According to MACE-MPA-0 (machine-learned potential), a neutral P interstitial in ZrCuSiP [P4/nmm] (32-atom cell, from the pure elements) has a formation energy E_f of 2.48 eV.
At the DFT-PBEsol level, neutral antisite tin on the tellurium sublattice (Sn_Te) (next to 3 Pb and 3 Sn) in trigonal SnCdPbTe3 [P3m1, trigonal] (24-atom cell, μi = μi(pure element)) (remark: doubtful) shows a formation energy E_f of 1.29 eV.
At the optB88-vdW level, the neutral selenium self-interstitial (Se_i) in tetragonal AlGaCu2Se4 [I-4, tetragonal] (40-atom cell, μi = μi(pure element)) (remark: doubtful: it includes the strain energy of another functional's geometry) shows a formation energy E_f of 3.36 eV.
According to MS2, neutral antisite selenium on the sulfur sublattice (Se_S) (site 1 of 3) in monoclinic ordered MgS0.5Se0.5 [Cm, monoclinic] (36-atom cell, μi = μi(pure element)) (remark: doubtful: it includes the strain energy of another functional's geometry) has a formation energy E_f of 0.42 eV.